We ran r2SCAN on Sn hopping between interstitial positions in orthorhombic rhodium silicide RhSi (space group #62) (lattice parameters b < a < c) and found that its Bader atomic charge of tin in the transition-state configuration is 0.67 e, its magnetic moment of Sn at the transition state is 0 Bohr magnetons, its transition-state relaxation volume is 30.0 Å3, its minimum Sn-Rh distance at the transition state is 2.47 Å and its minimum Sn-Si distance at the transition state is 2.51 Å.
We ran r2SCAN on F on O's site next to interstitial H in α-SnO (space group P4/nmm) (charge 0, atom: Sn with 1 H at 1.93 Å and 3 O at 2.23 to 2.26 Å, 1.9 Å from the defect) and found that its ground-state partial charge on tin from Bader analysis is 1.21 e and its Sn Bader charge variation ΔQ with respect to the perfect lattice is -0.11 e.